Simulation summary

Task: estimate the optB86b-vdW on r²SCAN geometries result for Hf impurity in C1 W2 (space group P-31m) (chemical-potential range limited by precipitation of the pure elements or by vacancies forming spontaneously, without other compounds as competing phases) (remark: the same calculation in r2SCAN missed its lab check).
Answer: equilibrium activation energy Q for diffusion via W vacancies in the W-rich limit, measured from its lowest-energy site 4.64 eV and equilibrium activation energy Q for diffusion via W vacancies in the C-rich limit, measured from its lowest-energy site 4.57 eV